In6AlP7 (space group R3m, rhombohedral)
functional: PET-OMat-S (machine-learned potential)
remark: without LO-TO splitting
maximum zone-center phonon frequency (no LO-TO splitting): 422 1/cm

Cu2NiSiO4 (space group P2/m), -1.6% uniaxial strain along [001]
functional: r²SCAN
net magnetic moment μ: 0.25 μB/atom